DFT results

When the reaction Ru(CH2CHCH2)2* + O* → Ru(CH2CHCH2)* + CH2CHCH2O* on Ru(0001) is calculated with harmonic transition-state theory on rev-vdW-DF2 (remark: this method missed its lab check on barriers; the path may rise further; a lower path, on which other bonds change too, may exist; the barrier may be far too high, as the path may not begin at the reactant's lowest pose; only an estimate, as no saddle converged), the log10 of the forward reaction rate per site in s⁻¹ at unit coverages and 200 °C is -7.3, the log10 of the forward reaction rate per site in s⁻¹ at unit coverages and 300 °C is -3.6, the log10 of the forward reaction rate per site in s⁻¹ at unit coverages and 400 °C is -0.9 and the common logarithm of the rate constant of the back reaction in s⁻¹ per site, at 300 °C and unit coverages is 4.0. We ran DFT-r2SCAN on the 13 O atoms (those within 4 Å of the defect) at interstitial H (charge -1; as H on metal; nearest metals In at 1.8 Å, Zn at 1.9 Å, In at 2.5 Å, In at 2.8 Å and Zn at 2.8 Å) in amorphous In-Zn oxide (In:Zn = 1:1) (remark: not checked against measurements; a learned potential made the glass; usually not the lowest form at this charge; without the cell's charged background, about 0.2 eV higher per unit of positive charge) and found that its average initial-state O 1s BE shift vs. the same atoms in the defect-free cell is -0.09 eV. When gaseous Te(nPr)2 is calculated with PBE0-D3(BJ), the total dipole moment is 1.69 D, the HOMO level is -5.61 eV, the calculated H-L gap is 5.17 eV, the ZPE is 493.4 kJ mol⁻¹, the absolute entropy at 298 K (standard state) is 426 J/(mol K) and the harmonic wavenumber of the most intense infrared absorption is 3118 cm-1. We ran DFT-r2SCAN on interstitial O in amorphous In-Ga-O with an In/Ga atomic ratio of 1/5 (charge -2, as an oxide ion, with O bonded to Ga at 1.91 Å, Ga at 1.94 Å, In at 2.10 Å) (remark: a learned potential made the glass) and found that its highest harmonic frequency from a partial Hessian of the defect atoms only is 586 cm-1 and its Bader effective charge of that O is -1.28 e. When an O atom (bonded to 3 In; 3.11 Å from the defect) at an O vacancy holding one H (charge +1; as H on metal; the missing O was bonded to 3 In; nearest metals In at 2.1 Å, In at 2.3 Å, In at 2.5 Å, In at 3.1 Å and In at 3.2 Å) in a-In-Zn-O (cation ratio In:Zn = 5:1) is calculated with DFT-r2SCAN (remark: not checked against measurements; a learned potential made the glass; without the cell's charged background, about 0.2 eV higher per unit of positive charge; with the core hole its sign may differ), the initial-state ΔBE(O 1s) vs. the O mean in the defect-free film is -0.22 eV and the O 1s binding energy shift in the initial-state approximation, relative to the same atom without the defect is 0.16 eV. When the gas-phase reaction WBr4 + SiH4 → WHBr3 + SiH3Br is calculated with ωB97M(2)//PBE0-D3(BJ) (remark: not checked against measurements; oxidative addition wasn't searched), the enthalpy of activation at 298 K (one step, relative to separated reactants) is 76.9 kJ mol⁻¹. When MgO in the B1 (NaCl) phase ((001) film at +2% biaxial strain, space group I4/mmm, pseudocubic axes a ≤ b) is calculated with DFT (LDA) (remark: the same calculation in PBEsol on the r2SCAN+rVV10 structure missed its lab check), the ε∞,aa is 3.16, the electronic dielectric constant ε∞ along b is 3.16 and the clamped-ion dielectric constant in the c direction is 3.09. When H2O adsorbed on a full inhibitor layer of (dimethylamino)trimethylsilane (bound by SiMe3(NMe2) + H* → SiC3H9* + C2H7N; 2.8 per nm²) on a-SiO2 with an OH site density of 4.1 sites/nm² (1.45 nm² cell, gas at 10 Pa) is calculated with transition-state theory on rev-vdW-DF2//r2SCAN+rVV10 (remark: r2SCAN+rVV10 missed its lab check on layers' densities and losses; one patch of a glass that a learned potential made; the slab has a lower form), the log10 θ_mol,eq (fractional, non-reactive) at 250 °C is -6.9. We ran ωB97M-V//ωB97X-D3(BJ) on gas-phase HfCl2(OH) fragmentation yielding HfCl2 and OH (remark: not checked against measurements) and found that its bond dissociation energy at 0 K is 5.54 eV. We ran ωB97M-V//ωB97X-D3(BJ) on gaseous Ge(O)H (name: hydridooxogermanium) (remark: spin-contaminated) and found that its Ge 4p contribution to the hole orbital after ionisation without geometry relaxation is 38 %, its Ge 4s contribution to the hole orbital after ionisation without geometry relaxation is 24 %, its H 1s contribution to the hole orbital after ionisation without geometry relaxation is 21 %, its O 2p contribution to the hole orbital after ionisation without geometry relaxation is 13 % and its RMS radius of the orbital vacated by vertical ionization is 1.6 Å. We ran PBEsol on HSE06 geometries on a C-on-N substitution in wurtzite AlN (P63mc) (charge +2, spin 1/2, about Cs symmetry, nucleus: Al with 3 N at 1.85 to 1.88 Å and 1 C at 1.95 Å, 1.95 Å from the atom with the most spin) (remark: this charge is never the stable one; the ground state is unsure) and found that its aluminum-27 nuclear quadrupole coupling eQV_zz/h is 4.93 MHz and its spin density integrated over the atom's Voronoi cell is 0.007 electrons. When interstitial B in the core of the full 60° dislocation of Si (Fd-3m) (Burgers vector 1/2⟨110⟩, line along ⟨110⟩, glide plane (111), core structure: glide set, with a 5/7 ring and its core atoms paired along the line, one defect per 15.4 Å of line) is calculated with DFT-r2SCAN, the nearest-neighbour distance of B in the bulk, charge state +1 is 2.02 Å and the q_Löwdin(B), bulk, defect charge +1 is -0.68 e. We ran CCSD(T)//ωB97X-D3(BJ) on the gas-phase formation of Ta(SiH3)(CH3)3Cl and SiH3Cl from Ta(CH3)3Cl2 and Si2H6 by silylation (remark: not checked against measurements) and found that its ΔH_rxn at 298 K is 92.3 kJ mol⁻¹. When the reaction in water of the HF2⁻ anion with the silicon nitride model compound Si(NH2)2F-NHSiH3 to break the Si–N bond (4 further explicit waters, etchant at 1 mol/L, associative path) is calculated with LC-ωPBE-D3(BJ)/SMD//B3LYP-D4 (remark: this method missed its lab check; the change with temperature is unreliable; probably overstates the barrier, as another protonated group would leave first; another path, with a much lower barrier, may be taken instead; ωB97M-V's Si-N barriers are far below those from measured etch rates), the log₁₀(k_TST/s⁻¹) per bond (80 °C, [etchant] = 1 M) is 5.4. We ran r2SCAN with half a core hole on an O atom (of a hydroxyl; neighbours Zn at 1.93 Å (which has 4 O), Zn at 2.07 Å (4 O), In at 2.43 Å (5 O); H at 0.979 Å; 0.98 Å from the defect) at interstitial H (charge +1; as a hydroxyl; nearest metals Zn at 2.4 Å, Zn at 2.5 Å, In at 2.8 Å, Ga at 3.0 Å and In at 3.1 Å) in amorphous mixed oxide of indium, gallium and zinc in the atomic proportions 2:1:2 (1 eV broadening, energy scale calibrated to ZnO's measured peak) (remark: not checked against measurements; a learned potential made the glass) and found that its O K-edge absorption cross section at the 1st of 2 peaks is 1.19 Mb and its O K-edge XAS peak cross-section (peak 2 of 2) is 1.54 Mb. We ran BEEF-vdW on rev-vdW-DF2 geometries on an ordered monolayer of the silanetriol C4H12O3Si (O-H* + R-Si(OH)3 → O-Si(OH)2R* + H2O, R = butyl) on β-phase Si3N4(0001) (areal densities: OH 6.0 nm⁻², NH 6.0 nm⁻²) (remark: this kind of calculation missed its lab check; the silanes aren't cross-linked) and found that its surface coverage giving the lowest energy per molecule, out of 2 and 4 is 2.00 molecules/nm². We ran HSE06 on r2SCAN geometries on an O atom (of a hydroxyl; neighbours In at 2.16 Å (which has 5 O), In at 2.43 Å (6 O), In at 2.44 Å (6 O); H at 0.978 Å; 0.98 Å from the defect) at interstitial H (charge -1; as a hydroxyl; nearest metals In at 2.7 Å, In at 2.7 Å, In at 2.8 Å, In at 3.0 Å and In at 3.1 Å) in In2O3 in the amorphous phase (remark: such values missed their lab check; a learned potential made the glass; it may ionize in a larger cell; metals trap two of the electrons, and in HSE06 such forms are almost never as stable as charge +1) and found that its ¹⁷O C_Q is -6.05 MHz and its quadrupolar asymmetry parameter ηQ is 0.60. When acac adlayer on mixed Al/Rh-terminated RhAl(110) (1.01 nm² cell, acac: acetylacetonate) is calculated with rev-vdW-DF2 (remark: not checked against measurements), the ΔEf per adsorbate at θ = 1.0 nm⁻² (ref. CH4(g), H2O(g), H2(g)) is 4.30 eV, the ΔEf per adsorbate at θ = 2.0 nm⁻² (ref. CH4(g), H2O(g), H2(g)) is 4.16 eV, the ΔEf per adsorbate at θ = 3.0 nm⁻² (ref. CH4(g), H2O(g), H2(g)) is 4.22 eV and the ΔEf per adsorbate at θ = 4.0 nm⁻² (ref. CH4(g), H2O(g), H2(g)) is 4.47 eV. We ran HSE06 on r2SCAN geometries on a Zn atom (bonded to 4 O at 1.95 to 2.04 Å) in a-Ga-Zn-O (cation ratio Ga:Zn = 1:5) (defect-free, quenched sample 1) (remark: such values missed their lab check; a learned potential made the glass) and found that its ⁶⁷Zn quadrupole coupling C_Q (eQV_zz/h) is 15.0 MHz. We ran PBE0-D3(BJ)//ωB97X-D3(BJ) on the gas-phase dissociation Ti(SiH3)(OMe)3 → Ti(OMe)3 + SiH3 (remark: not checked against measurements) and found that its bond dissociation energy at 0 K is 2.00 eV. When the reaction Hf-O + NH3 → Hf-NH2 + H-O of one molecule with one Hf-O bond in HfSiO4 glass (at one 1.93 Å bond picked for a low transition state, with the attacked Hf bonded to 6 O, and the leaving O to 2 Hf at an angle of 144° to the bond) is calculated with PBE0-D3(BJ) on r2SCAN+rVV10 geometries (remark: a learned potential made the glass; the attacked bond doesn't fully break), the calculated zone-center band gap of the transition-state supercell is 6.62 eV and the calculated Γ–Γ gap of the periodic cell in the product configuration is 6.63 eV. We ran PBEsol on r2SCAN+rVV10 geometries on perovskite SrHfO3 ((001) film at -2% biaxial strain, space group P21/m, pseudocubic axes a ≤ b) (remark: not checked against measurements) and found that its mean Z*aa(O) is -2.74 e, its average Born effective charge of O along the b axis is -2.74 e and its average Born effective charge of O along the c axis is -2.74 e. We ran HISS on a dangling O bond (O bonded to only one Al) near the amorphous Al2O3/single-layer WSe2 interface (1.0 Å into the amorphous Al2O3 from interface 2) (remark: one site in one model; one charge is only metastable; a nearby site is lower; a lower state of another sort isn't counted; the defect moves or rebonds away from this site; the same calculation in HSE06 missed its lab check) and found that its trap energy above the valence band of 1L WSe2, 0/-1 transition is -0.30 eV. We ran ωB97M-V//ωB97X-D3(BJ) on gaseous NbH3 (name: niobium trihydride) (remark: a structure keeps a stray imaginary mode) and found that its Nb 4d contribution to the hole orbital after ionisation without geometry relaxation is 97 % and its RMS radius of the orbital vacated by vertical ionization is 1.2 Å. When Mg on C's site in 4H-SiC (P63mc) (4H polytype, quasi-cubic (k) C site, neutral, Mg relaxed off the site, like an interstitial beside a vacancy, 1e20 defects/cm³) is calculated with HSE06 (partly with r2SCAN force constants) + T-matrix and Boltzmann transport (remark: the same calculation in r2SCAN missed its lab check; from a small supercell, whose images affect the defect strongly), the lattice thermal conductivity perpendicular to the c axis at room temperature is 174 W/m-K and the c-axis lattice thermal conductivity κL at room temperature is 157 W/m-K. When Ti3B4 (Immm) (r2SCAN structure, axes a < b < c) is calculated with LAK + Boltzmann transport with a constant relaxation time (remark: the same calculation in r2SCAN missed its lab check on Hall coefficients for a constant mean free path; so anisotropic that a polycrystal's value can lie far from the mean), the ordinary Hall effect (OHE) coefficient in a weak a-axis magnetic field at 295 K (negative for electrons) is 0.815 ×10⁻¹⁰ m³/C, the ordinary low-field Hall coefficient RH for B ∥ b at 295 K (negative for electrons) is 0.473 ×10⁻¹⁰ m³/C, the ordinary part of the weak-field Hall coefficient at 295 K for H//c (RH < 0 if electron-like) is -0.012 ×10⁻¹⁰ m³/C and the orientationally averaged weak-field ordinary Hall coefficient at 295 K is 0.425 ×10⁻¹⁰ m³/C. We ran DD-PBE0 + transition-state theory with r2SCAN prefactors on an O vacancy in amorphous Ga-Zn oxide (Ga:Zn = 5:1) (mean over samples) (remark: a learned potential made the glass; not checked against measurements) and found that its activation energy for defect diffusion (charge +2, 100–400 °C) is 1.65 eV. When a free-standing (111) slab of polar orthorhombic (Pca21) ZrO2 with 8 cation layers (polar axis c, with 4 × (O replaced by 2 F) on each face per 46 Å² cell) is calculated with r2SCAN+rVV10 (remark: not checked against measurements), the cation Bader charge averaged over cation layer 1 (layer 1 at the positive polar face) is 2.75 e, the cation Bader charge averaged over cation layer 2 (layer 1 at the positive polar face) is 2.69 e, the cation Bader charge averaged over cation layer 3 (layer 1 at the positive polar face) is 2.68 e, the cation Bader charge averaged over cation layer 4 (layer 1 at the positive polar face) is 2.68 e, the cation Bader charge averaged over cation layer 5 (layer 1 at the positive polar face) is 2.69 e and the cation Bader charge averaged over cation layer 6 (layer 1 at the positive polar face) is 2.68 e. When an Al atom (in CH3AlCl; bonded to C and Cl, and to 3 O of the surface) of the adsorbed product of the step O-H* + AlMe2Cl → O-AlMeCl* + CH4 on hydroxylated α-Al2O3(0001) (15.3 bridging OH/nm²) (coverage 0.73 per nm²) is calculated with HSE06 ΔSCF on r2SCAN+rVV10 geometries (remark: its lab check passed, but had no case like this; its calibration, in a metal, may not carry over; the product may have lower forms), the EB(Al 2p3/2) (adsorbate-free surface E_vac = 0, calibrated to one experimental line) is 77.73 eV. We ran rev-vdW-DF2//PBE0-D3(BJ) on the gas-phase reaction Rh(CH2CHCHCH2)Cp → Rh(CH2CHCHCH)Cp + H (remark: not checked against measurements) and found that its enthalpy of reaction at 298 K is 395.0 kJ mol⁻¹. When Al(Me-amd)I2 adsorbed on Al-terminated θ-CuAl2(001) (Me-amd: N,N'-dimethylacetamidinate) is calculated with rev-vdW-DF2 (remark: this method missed its lab check), the adsorbate binding energy (negative = attractive) is -2.11 eV and the formation energy (reference states: Al(s), CH4(g), NH3(g), HI(g), H2(g)) is -0.92 eV. When a single gas-phase pair of neutral Ca and Nb atoms (lowest electronic state found, head-on collision, by centre-of-mass energy) is calculated with scalar-relativistic Hartree-Fock (remark: not checked against measurements), the r_min(E = 1 eV) is 2.384 Å, the r_min(E = 3 eV) is 2.077 Å, the r_min(E = 10 eV) is 1.699 Å, the r_min(E = 30 eV) is 1.387 Å, the r_min(E = 100 eV) is 1.069 Å and the r_min(E = 300 eV) is 0.816 Å.